Calculations on stannite CuZn2GaSe4 in I-42m (at 300 K) with r²SCAN yield a phonon frequency below which 50% of the heat is carried of 37 cm^-1 and a phonon frequency below which 90% of the heat is carried of 82 cm^-1.
Calculations on Bi1 Ga1 O3 in Pcca with r²SCAN yield a frequency-pressure slope of the highest phonon mode of 4.7 cm-1/GPa, a mode gamma of the highest-energy phonon of 0.57, a minimum of −∂ln ω_i/∂ln V over modes with ω_i ≥ 50 cm-1 of -3.6 and a bulk modulus of elasticity of 89 GPa.
Calculations on Ni1 O4 Te1 in P2_1/c (T = 600 K) with r2SCAN+U yield a median heat-carrier MFP of 24 nm, a thermal-conductivity-weighted median phonon group velocity of 3.7 km s⁻¹ and a median relaxation time of heat-carrying phonons of 6.2 ps.
With r²SCAN, we obtain for La3 N1 O1 Se2 in C2/m a vibrational free energy F_vib at T = 50 K of 36 meV atom⁻¹, a vibrational free energy F_vib at T = 100 K of 31 meV atom⁻¹, a vibrational free energy F_vib at T = 200 K of 12 meV atom⁻¹, a vibrational free energy F_vib at T = 298 K of -17 meV atom⁻¹, a vibrational free energy F_vib at T = 600 K of -149 meV atom⁻¹ and a vibrational free energy F_vib at T = 1000 K of -383 meV atom⁻¹.